{"compound": "C5H5FIN", "space_group": "P21/m", "system": "at 3 GPa", "method": "r2SCAN+D3(BJ)", "CBM effective mass [m_0]": 1.21}
{"compound": "TlSbF6", "space_group": "R-3", "system": "on the lattice of TlUF6", "method": "PBEsol+SOC", "CBM effective mass [m_0]": 0.98}
{"compound": "CsSiS3", "space_group": "P-1", "method": "DFT (r2SCAN)", "CBM effective mass [m_0]": 0.94}
{"compound": "orthorhombic BaSnZr₂O₆", "space_group": "No. 38", "method": "WC", "CBM effective mass [m_0]": 0.66}
{"compound": "rhombohedral Be₂BO₃H", "space_group": "No. 167", "system": "+3% biaxial strain in the (0001) plane, other dimensions held", "method": "r2SCAN+rVV10", "CBM effective mass [m_0]": 1.41}
{"compound": "rhombohedral NaLi₂Rh₃S₆", "space_group": "No. 148", "system": "+1.6% uniaxial strain along [0001], other dimensions held", "method": "mTASK", "CBM effective mass [m_0]": 0.67}
{"compound": "AlSiO3", "space_group": "P-31m", "system": "+1% uniaxial strain along [1-100]", "method": "DFT (r2SCAN)", "remark": "doubtful", "CBM effective mass [m_0]": 2.50}
{"compound": "monoclinic CaNbVO₆", "space_group": "No. 8", "system": "+3% shear strain between [010] and [100]", "method": "DFT (r2SCAN)", "remark": "doubtful", "CBM effective mass [m_0]": 2.54}
{"compound": "rhombohedral LaSn₂BiO₆", "space_group": "No. 148", "method": "DFT (PBEsol)", "CBM effective mass [m_0]": 0.99}
{"compound": "trigonal LiAcFeH₆", "space_group": "No. 156", "system": "-1.5% uniaxial strain along [0001]", "method": "DFT (r2SCAN)", "CBM effective mass [m_0]": 0.95}
{"compound": "orthorhombic GeH₃Cl", "space_group": "No. 36", "method": "rVV10", "CBM effective mass [m_0]": 0.50}
{"compound": "ZrW2S8", "space_group": "P-3m1", "method": "vdW-DF2", "remark": "doubtful", "CBM effective mass [m_0]": 0.90}
{"compound": "orthorhombic ordered MgSb₀.₅As₁.₅", "space_group": "No. 36", "system": "at 0.5 GPa", "method": "DFT (PBEsol)", "CBM effective mass [m_0]": 0.35}
{"compound": "triclinic C₅H₁₂Cl₂N₄OZn", "space_group": "No. 2", "system": "at 3 GPa", "method": "rVV10", "CBM effective mass [m_0]": 2.53}
{"compound": "monoclinic CH₂Br₂", "space_group": "No. 15", "method": "r2SCAN+D3(BJ)-ATM", "CBM effective mass [m_0]": 0.84}
{"compound": "BaPdO3", "space_group": "P63mc", "system": "on the lattice of CaPdO3", "method": "MGGAC", "CBM effective mass [m_0]": 1.22}
{"compound": "monoclinic ordered LiSrAs₀.₇₅P₀.₂₅", "space_group": "No. 6", "system": "at 1 GPa", "method": "PBEsol+D3(BJ)", "CBM effective mass [m_0]": 0.49}
{"compound": "calcium-ferrite-type CaGa₂O₄", "method": "DFT (r2SCAN)", "CBM effective mass [m_0]": 0.32}
{"compound": "Li2BeSiTe4", "space_group": "P1", "system": "+1.5% biaxial strain in the (001) plane", "method": "hybrid DFT (HSE06)", "CBM effective mass [m_0]": 0.55}
{"compound": "rhombohedral RbK₂Cu₃Bi₂", "space_group": "No. 166", "method": "DFT (r2SCAN)", "CBM effective mass [m_0]": 0.34}
{"compound": "tetragonal Sn₂ZrPbO₆", "space_group": "No. 99", "system": "at 7.5 GPa", "method": "DFT (r2SCAN)", "CBM effective mass [m_0]": 0.33}
{"compound": "HP1-SiS2", "space_group": "P21/c", "method": "rev-vdW-DF2", "CBM effective mass [m_0]": 0.56}
{"compound": "C5H5BrClN", "space_group": "Pca21", "system": "at 1.5 GPa", "method": "rVV10", "CBM effective mass [m_0]": 2.85}
{"compound": "orthorhombic SrHgF₄", "space_group": "No. 63", "method": "SOGGA", "CBM effective mass [m_0]": 0.48}
{"compound": "spinel CdAl₂O₄", "system": "at 4 GPa", "method": "DFT (PBEsol)", "CBM effective mass [m_0]": 0.31}
{"compound": "triclinic C₂₂H₂₄Se₄", "space_group": "No. 2", "system": "on the lattice of C22H24S4", "method": "rVV10", "remark": "doubtful", "CBM effective mass [m_0]": 2.96}
{"compound": "rhombohedral CH₆BF₄N₃", "space_group": "No. 160", "system": "at 2 GPa", "method": "rVV10", "remark": "doubtful", "CBM effective mass [m_0]": 2.24}
{"compound": "ordered PbS₀.₅Se₀.₅", "system": "2D sheet, -0.8% biaxial strain in its plane", "method": "DFT (PBEsol)", "remark": "doubtful", "CBM effective mass [m_0]": 0.12}
{"compound": "CdZn4S2Se3", "space_group": "Imm2", "system": "-3% biaxial strain in the (100) plane, other dimensions held", "method": "DFT (PBEsol)", "CBM effective mass [m_0]": 0.12}
{"compound": "wurtzite AlN", "space_group": "P63mc", "method": "WC", "CBM effective mass [m_0]": 0.30}
{"compound": "monoclinic C₂₆H₁₀F₄S₄", "space_group": "No. 14", "system": "at 1.5 GPa", "method": "r2SCAN+D3(BJ)", "CBM effective mass [m_0]": 8.98}
{"compound": "rhombohedral BiInSe₃", "space_group": "No. 160", "method": "DFT-LDA", "remark": "doubtful", "CBM effective mass [m_0]": 0.21}